First-principles data

Compound, Space group, Case, Theory, Remark, Result
MgLaSb₂, P4/nmm, -, r2SCAN meta-GGA, -, DOS within ~0.4 eV of EF 0.427 states/eV per atom
VMo₄, C2/m, "(100)-oriented surface, 18.9 Å thick film", DFT-LDA, -, DOS within ~0.2 eV of EF 0.707 states/eV per atom
Nb3WCr8, P3m1, "V substituting for Nb (next to 12 Cr, 3 Nb and 1 W), 1 in 9", PET-OMAD-S (machine-learned potential), -, substitution energy 0.17 eV
Fe2CrMn, Immm, -, GGA-PBEsol, -, aggregate compressional wave velocity VP 6.679 km s⁻¹; vt (polycrystal) 3.365 km s⁻¹; ΘD (elastic) 508.0 K
Ga₂AlB₂P₅, Cm, "(010)-oriented surface, 5.3 Å thick film", DFT-LDA, -, EA 5.54 eV
BaSrPtO₃, C2/m, "substitutional Cl on the O site (site 2 of 3), sublattice concentration 1/18", r2SCAN meta-GGA, -, substitution energy 1.70 eV
Pb2CdO2I2, C2/m, "sheet, 1 layer", r²SCAN+rVV10, doubtful, hole effective mass (harmonic mean over directions) 0.819 m_e
Mg₂Sc₂MnS₆, C2/m, "(110)-oriented surface, 15.7 Å thick film", optPBE-vdW, doubtful: it includes the strain energy of another functional's geometry, surface energy γ 0.85 J m-2
BaCuSb, P6₃/mmc, "(11-20)-oriented surface, 4.5 Å thick film", N12-SX, -, theoretical minimum direct band gap 1.599 eV
VTaCSi, P-3m1, "substitutional B on the C site (next to 6 V), sublattice concentration 1/8", r2SCAN meta-GGA, -, lattice parameter a 3.094 angstrom; lattice parameter c 12.10 angstrom; avg. dopant–NN distance (6 neighbors) 2.119 angstrom; ΔV_atom/V_atom 0.443 %
Ti₄CrGa₃, I4/mmm, "substitutional Ta on the Ti site, sublattice concentration 1/16", r2SCAN meta-GGA, -, substitution energy 0.88 eV
ordered W₀.₇₅Mo₀.₂₅, Fm-3m, "neutral W vacancy (next to 8 W), Mo-rich limit, 32-atom supercell", GGA-PBEsol, doubtful, formation energy E_f 3.31 eV
CdSnAsSb, R3m, -, DFT-LDA, -, DOS within ~0.4 eV of EF 0.134 states/eV per atom
Ca₂BiSbO₆, R-3, -, MACE-MPA-0+D3(BJ) (machine-learned potential), -, VRH shear modulus G 57.50 GPa; polycrystalline Young's modulus (Hill) 149.8 GPa; elastic modulus C11 237.7 GPa; elastic modulus C12 116.4 GPa; elastic modulus C13 74.71 GPa; elastic modulus C33 166.4 GPa
CrZrCN, R3m, "(11-20)-oriented surface, 9.4 Å thick film", PBEsol+DMFT, not the ground state, theoretical bandgap energy 0.00 eV
Ga₂Al₄P₃Sb₃, Pm, "neutral Cu interstitial, 48-atom cell, chemical potentials of the pure elements", WC, doubtful: it includes the strain energy of another functional's geometry, formation energy E_f 1.24 eV